Simulation summary

At the HSE06 level, neutral antisite palladium on the copper sublattice (Pd_{Cu}) (site 3 of 4) in Cu8PdSc3 [P3m1, No. 156] (36-atom cell) shows a DOS within ~0.4 eV of EF of 0.459 states/eV per atom.